According to r2SCAN, hexagonal close-packed palladium has a density of electronic states g(E) within roughly 0.2 eV on either side of the Fermi level of 2.169 states/eV per atom and a mean magnitude of the group velocity on the Fermi surface of 2.413 10⁵ m/s.

At the PBEsol level, the (010) surface of FeNiB (Ima2) (5.0 Å film) shows an average nearest-neighbor distance of 2.003 angstrom, a slab thickness between the outermost nuclei of 4.066 angstrom and a minimum interatomic distance of 1.944 angstrom.

According to HSE06, an atomically thin sheet of Mn2NiPtCl8 (remark: not the ground state) has a total magnetic moment per atom of 1.00 μB per atom.

At the r2SCAN level, the neutral point defect V_Ga in CuAu-ordered GaAs0.5Sb0.5 (#115) (32-atom cell) shows an average outward breathing displacement of the defect's nearest neighbours of -0.273 angstrom and a largest displacement of a host atom of 0.467 angstrom.

According to PBEsol, the L10 NiPt(110) surface (#123) (15.4 Å film) has a total magnetic moment per atom of 0.56 μB per atom.

At the PBEsol level, the neutral point defect V_Cu in Eu2AgCuP2 (#187) (24-atom cell, from the pure elements) shows a formation energy E_f of 0.23 eV.

According to PBE+D3(BJ), Sn2Re2AsS7 (#8) (far pair) has a closest separation of the As atom pair of 4.730 angstrom.

At the LDA level, ordered In0.25Ga0.75Sb0.25P0.75 (#160) shows a volume per atom of 22.8 Å3/atom.

According to PBEsol, the ordered Hf0.25Zr0.75O2(010) surface (#71) (10.4 Å film) (remark: doubtful: it includes the strain energy of another functional's geometry) has a surface energy per unit area of 1.16 J/m².

According to LDA, the (110) surface of ZrTi2N3 (I4/mmm) (6.5 Å film) has a density of electronic states g(E) within roughly 0.2 eV on either side of the Fermi level of 0.391 states/eV per atom.

According to MACE-MPA-0 (machine-learned potential), MgZn2O3 (#157) has a volume per atom of 12.3 Å3/atom.

According to PET-OMat-S (machine-learned potential), the neutral point defect V_Si in HfTi2Si3C6 (#157) (36-atom cell, from the pure elements) has a formation energy E_f of 6.76 eV.

At the PBE level, the SrCdGeTe4(100) surface (#111) (4.2 Å film) shows an electron affinity χ of 4.00 eV.

At the PET-OMAD-S (machine-learned potential) level, the (001) surface of KO4Cl (Pnma) (3.7 Å film) shows a surface energy per unit area of 0.12 J/m².

At the PW91 level, Sb substituting for Si (4-fold site) in GeSi5N8 (R-3m) (1 in 20) shows a net spin magnetisation per cell of 0.926 μ_B and a maximum local spin moment of 0.219 μ_B.

According to PBE, ordered Lu3Ta0.5Nb0.5O7 (#12) has a volume per atom of 12.6 Å3/atom.

According to PBEsol, zinc blende indium antimonide (#216) has a lattice constant a of 6.522 angstrom. Measurements on it find a = 6.478 Å (zincblende).

According to PBE+rVV10L, the (010) surface plane of PbSO3 (lead sulfite) (#11) (10.8 Å film) has an ionization potential (IP) of 6.12 eV.

At the PBEsol level, Pb substituting for Li in RbLiO (P63/mmc) (1 in 8) shows a ΔE_sub of 3.01 eV.

At the LDA level, α-alumina (#167) (remark: doubtful: it includes the strain energy of another functional's geometry) shows an E_form of -3.47 eV atom⁻¹. Experiment gives it a formation enthalpy of -399.09 kcal/mol (corundum (α), 298 K).

According to revPBE, AlSc4N5 (I4/mmm) (remark: doubtful: so small a gap may close between the k-points) has a calculated band-gap energy of 0.05 eV.

At the PBE level, the (001) surface of RuNi2Si6 (Immm) (5.8 Å film) shows an average nearest-neighbor distance of 2.332 angstrom, a slab thickness between the outermost nuclei of 3.865 angstrom and a minimum interatomic distance of 2.318 angstrom.

At the r2SCAN level, the PtCuO2(110) surface (#53) (6.6 Å film) shows a WF of 5.08 eV.

At the PBEsol level, Ru substituting for Ir in Zr2IrAuSn2 (R3m) (1 in 4) shows a lattice constant a of 4.506 angstrom, a mean distance between the dopant and its 8 nearest neighbours of 2.705 angstrom and a change in cell volume per atom of -0.014 %.

At the PBEsol level, the (11-20) surface of θ-TaN (P-6m2) (7.3 Å film) shows a WF of 4.49 eV. Experimentally, TaN (phase not stated) has a work function of 4.3 eV (film, approximate, gate metal).

At the PBEsol level, a neutral F interstitial in GaSc3N4 (P-43m) (32-atom cell) shows a net spin magnetisation per cell of 0.994 μ_B and a maximum local spin moment of 0.112 μ_B.

According to PBE+D3(BJ), a neutral S vacancy (next to 3 Mo) in NbMoS4 (P-6m2) (24-atom cell) has a density of electronic states g(E) within roughly 0.4 eV on either side of the Fermi level of 0.469 states/eV per atom.

According to r2SCAN, the point defect N_C (site 1 of 2) in graphite (carbon) (#194) (3.57% N) (remark: doubtful) has a net spin magnetisation per cell of 0.125 μ_B and a maximum local spin moment of 0.017 μ_B.

According to PBE, the (001) surface of TiSiO4 (P21) (4.8 Å film) has an electron affinity χ of 5.33 eV.

At the PBE level, the ZrPtSi(110) surface (#216) (6.5 Å film) shows a surface energy per unit area of 1.96 J/m².

At the MACE-MPA-0 (machine-learned potential) level, the rock salt nickel oxide(001) surface (6.3 Å film) (remark: not the ground state) shows a surface energy per unit area of 1.49 J/m².

At the r2SCAN level, B substituting for Si (site 2 of 2) in GeSi3O8 (Cmmm) (1 in 6) shows a lattice constant a of 6.029 angstrom, a unit-cell parameter b of 6.004 angstrom, a lattice parameter c of 5.468 angstrom, a mean distance between the dopant and its 6 nearest neighbours of 1.892 angstrom and a change in cell volume per atom of 0.978 %.